Computed values

With PET-OMat-S (machine-learned potential), we obtain for ordered Mg0.5Zn0.5PbTe2 [Cm, #8] a shear modulus (Hill average) of 12.54 GPa, a Young's modulus (Hill average) of 33.12 GPa, a highest zone-centre vibration of the computed cell of 236.1 cm⁻¹, a Poisson's ratio (Hill average) of 0.321, a longitudinal speed of sound in a polycrystal of 2.806 km/s and a transverse speed of sound in a polycrystal of 1.441 km/s.
With PET-OMat-S (machine-learned potential), we obtain for ordered Hf0.5Zr0.5Co2 [F-43m, #216] (superlattice with a 1 + 1 repeat) a shear modulus (Hill average) of 71.29 GPa, a Young's modulus (Hill average) of 186.9 GPa, a highest zone-centre vibration of the computed cell of 304.1 cm⁻¹, a Poisson's ratio (Hill average) of 0.311, a longitudinal speed of sound in a polycrystal of 5.020 km/s and a transverse speed of sound in a polycrystal of 2.630 km/s.
Calculations on ordered Hf0.5Ti0.5Ta0.5Nb0.5N2 [P2/m, #10] (superlattice with a 1 + 1 repeat) with SevenNet-0 (machine-learned potential) yield a shear modulus (Hill average) of 84.05 GPa, a Young's modulus (Hill average) of 229.2 GPa, a highest zone-centre vibration of the computed cell of 518.5 cm⁻¹, a Poisson's ratio (Hill average) of 0.363, a longitudinal speed of sound in a polycrystal of 6.040 km/s and a transverse speed of sound in a polycrystal of 2.800 km/s.
With MACE-MPA-0 (machine-learned potential), we obtain for In2MnAlO6 [P-3m1, #164] (superlattice with a 2 + 2 repeat) a shear modulus (Hill average) of 67.40 GPa, a Young's modulus (Hill average) of 178.5 GPa, a Poisson's ratio (Hill average) of 0.324, a longitudinal speed of sound in a polycrystal of 6.704 km/s, a transverse speed of sound in a polycrystal of 3.418 km/s and an elastic Debye temperature of 501.8 K.
Calculations on Mn3Fe3SnGe [P3m1, #156] (superlattice with a 2 + 2 repeat) with MACE-MPA-0 (machine-learned potential) yield a shear modulus (Hill average) of 50.90 GPa, a Young's modulus (Hill average) of 128.4 GPa, a Poisson's ratio (Hill average) of 0.261, a longitudinal speed of sound in a polycrystal of 4.359 km/s, a transverse speed of sound in a polycrystal of 2.478 km/s and an elastic Debye temperature of 347.8 K.
Calculations on Co4NiPtCu2 [P2/m, #10] (superlattice with a 1 + 1 repeat) with EAM (force field) yield a shear modulus (Hill average) of 59.32 GPa, a Young's modulus (Hill average) of 159.5 GPa, a Poisson's ratio (Hill average) of 0.344, a longitudinal speed of sound in a polycrystal of 4.745 km/s, a transverse speed of sound in a polycrystal of 2.313 km/s and an elastic Debye temperature of 342.3 K.
Calculations on KSnSb [P63mc] with DFT-LDA yield a shear modulus (Hill average) of 14.78 GPa, a Young's modulus (Hill average) of 37.23 GPa, an elastic constant C11 of 49.39 GPa, an elastic constant C12 of 16.81 GPa, an elastic constant C13 of 17.42 GPa and an elastic constant C33 of 33.41 GPa.
Calculations on ordered InAl0.5Ga0.5O3 [R3, #146] (superlattice with a 1 + 1 repeat) with SevenNet-l3i5 (machine-learned potential) yield a shear modulus (Hill average) of 77.75 GPa, a Young's modulus (Hill average) of 201.1 GPa, a highest zone-centre vibration of the computed cell of 635.7 cm⁻¹, a Poisson's ratio (Hill average) of 0.293, a longitudinal speed of sound in a polycrystal of 6.465 km/s and a transverse speed of sound in a polycrystal of 3.497 km/s.
With PET-OMat-S (machine-learned potential), we obtain for BaNiPdAs2 [P21/m] (1 + 1 superlattice) a shear modulus (Hill average) of 24.79 GPa and a Young's modulus (Hill average) of 63.95 GPa.
With SevenNet-0 (machine-learned potential), we obtain for Mn2NiCuBi2 [P-4m2, #115] a shear modulus (Hill average) of 21.15 GPa, a Young's modulus (Hill average) of 58.48 GPa, an elastic constant C11 of 112.3 GPa, an elastic constant C12 of 69.34 GPa, an elastic constant C13 of 67.96 GPa and an elastic constant C33 of 113.0 GPa.
Calculations on NbWAlC [P63mc] with PET-OMAD-S (machine-learned potential) yield a shear modulus (Hill average) of 108.3 GPa, a Young's modulus (Hill average) of 269.8 GPa, an elastic constant C11 of 284.9 GPa, an elastic constant C12 of 86.76 GPa, an elastic constant C13 of 135.9 GPa and an elastic constant C33 of 320.1 GPa.
Calculations on ThNCl [P4/nmm, #129] with PET-MAD-S 1.6 (machine-learned potential) yield a shear modulus (Hill average) of 45.04 GPa, a Young's modulus (Hill average) of 114.2 GPa, an elastic constant C11 of 165.3 GPa, an elastic constant C12 of 61.95 GPa, an elastic constant C13 of 52.93 GPa and an elastic constant C33 of 98.38 GPa.
Calculations on ordered LiTa0.5Nb0.5NCl [P3m1, #156] (superlattice with a 2 + 2 repeat) with PET-MAD-S 1.6 (machine-learned potential) yield a shear modulus (Hill average) of 33.99 GPa and a Young's modulus (Hill average) of 87.56 GPa.
Calculations on ordered Hg0.5Zn0.5Te0.5Se0.5 [R3m, #160] with Stillinger-Weber (force field) yield a shear modulus (Hill average) of 19.13 GPa, a Young's modulus (Hill average) of 51.47 GPa, an elastic constant C11 of 77.23 GPa, an elastic constant C12 of 41.55 GPa, an elastic constant C13 of 42.50 GPa and an elastic constant C33 of 94.40 GPa.
Calculations on NiAgCu2Al2 [P4mm, #99] (superlattice with a 1 + 1 repeat) with MACE-MPA-0 (machine-learned potential) yield a shear modulus (Hill average) of 33.65 GPa, a Young's modulus (Hill average) of 92.00 GPa and a Poisson's ratio (Hill average) of 0.367.
With PET-OMAD-S (machine-learned potential), we obtain for Hf5Ti5Nb2 [Pm] (1 + 1 superlattice) (remark: doubtful: it relaxed to a cell whose proportions differ from the given one's by over 8%) a shear modulus (Hill average) of 26.07 GPa and a Young's modulus (Hill average) of 72.20 GPa.